Computed values

We ran B3LYP-D4/C-PCM on the first intermediate in the aqueous cleavage of the In-O bond of [In(OH)3-OSi(OH)3]⁻ (a cluster model of a silicate of In) by HF2⁻ (3 further explicit waters, etchant at 1 mol/L, a path on which the metal first binds the new group; at this point: with the bond whole and a new group other than water on the metal) (remark: continuum solvation is poor at so high a charge) and found that its angle between the newly formed bond and the leaving-group bond is 172 degrees.